Compound; Space group; Functional; Volume [Å³ per atom]
Cu3W4YO12; Im-3, no. 204; r2SCAN; 11